{"compound": "tetragonal RhNiAs", "space_group": "P4/nmm", "method": "DFT (r2SCAN)", "temperature coefficient of resistivity at 300 K [% per K]": 0.36, "volume resistivity at 77 K [μΩ cm]": 2.3, "300 K resistivity of a 8 nm line along the most conductive of the three axes [μΩ cm]": 51, "current-weighted average electron MFP ⟨ℓ⟩ at 300 K [nm]": 22, "Drude lifetime τ_D at T = 300 K [fs]": 33, "electronic thermal conductivity LσT at 300 K (Wiedemann–Franz) [W/mK]": 54}
{"compound": "β1-NiZn", "space_group": "P4/mmm", "method": "DFT (r2SCAN)", "temperature coefficient of resistivity at 300 K [% per K]": 0.36, "volume resistivity at 77 K [μΩ cm]": 0.59, "300 K resistivity of a 8 nm line along the most conductive of the three axes [μΩ cm]": 11, "current-weighted average electron MFP ⟨ℓ⟩ at 300 K [nm]": 28, "Drude lifetime τ_D at T = 300 K [fs]": 31, "electronic thermal conductivity LσT at 300 K (Wiedemann–Franz) [W/mK]": 190}
{"compound": "orthorhombic Sc₃As₂Se", "space_group": "Immm", "method": "DFT (r2SCAN)", "temperature coefficient of resistivity at 300 K [% per K]": 0.38, "volume resistivity at 77 K [μΩ cm]": 1.8, "300 K resistivity of a 8 nm line along the most conductive of the three axes [μΩ cm]": 29, "current-weighted average electron MFP ⟨ℓ⟩ at 300 K [nm]": 12, "Drude lifetime τ_D at T = 300 K [fs]": 17, "electronic thermal conductivity LσT at 300 K (Wiedemann–Franz) [W/mK]": 44}
{"compound": "orthorhombic PtSi", "space_group": "Cmcm", "method": "PBEsol + spin-orbit coupling", "temperature coefficient of resistivity at 300 K [% per K]": 0.37, "volume resistivity at 77 K [μΩ cm]": 4.6, "300 K resistivity of a 8 nm line along the most conductive of the three axes [μΩ cm]": 37, "current-weighted average electron MFP ⟨ℓ⟩ at 300 K [nm]": 16, "Drude lifetime τ_D at T = 300 K [fs]": 21, "electronic thermal conductivity LσT at 300 K (Wiedemann–Franz) [W/mK]": 29}
{"compound": "CaNi4As3", "space_group": "P4/mmm", "method": "DFT (r2SCAN)", "temperature coefficient of resistivity at 300 K [% per K]": 0.35, "volume resistivity at 77 K [μΩ cm]": 6.6, "300 K resistivity of a 8 nm line along the most conductive of the three axes [μΩ cm]": 40, "current-weighted average electron MFP ⟨ℓ⟩ at 300 K [nm]": 3.4, "Drude lifetime τ_D at T = 300 K [fs]": 7.0, "electronic thermal conductivity LσT at 300 K (Wiedemann–Franz) [W/mK]": 21}
{"compound": "YScAu4", "space_group": "P4/mmm", "method": "PBEsol + spin-orbit coupling", "temperature coefficient of resistivity at 300 K [% per K]": 0.35, "volume resistivity at 77 K [μΩ cm]": 2.5, "300 K resistivity of a 8 nm line along the most conductive of the three axes [μΩ cm]": 27, "current-weighted average electron MFP ⟨ℓ⟩ at 300 K [nm]": 14, "Drude lifetime τ_D at T = 300 K [fs]": 21, "electronic thermal conductivity LσT at 300 K (Wiedemann–Franz) [W/mK]": 57}
{"compound": "hexagonal Ag₂RhCa₆", "space_group": "P-62m", "method": "DFT (r2SCAN)", "temperature coefficient of resistivity at 300 K [% per K]": 0.35, "volume resistivity at 77 K [μΩ cm]": 5.2, "300 K resistivity of a 8 nm line along the most conductive of the three axes [μΩ cm]": 47, "current-weighted average electron MFP ⟨ℓ⟩ at 300 K [nm]": 14, "Drude lifetime τ_D at T = 300 K [fs]": 28, "electronic thermal conductivity LσT at 300 K (Wiedemann–Franz) [W/mK]": 29}
{"compound": "tetragonal Sn₃PtBa", "space_group": "I4mm", "method": "DFT (r2SCAN)", "temperature coefficient of resistivity at 300 K [% per K]": 0.35, "volume resistivity at 77 K [μΩ cm]": 4.4, "300 K resistivity of a 8 nm line along the most conductive of the three axes [μΩ cm]": 42, "current-weighted average electron MFP ⟨ℓ⟩ at 300 K [nm]": 11, "Drude lifetime τ_D at T = 300 K [fs]": 12, "electronic thermal conductivity LσT at 300 K (Wiedemann–Franz) [W/mK]": 34}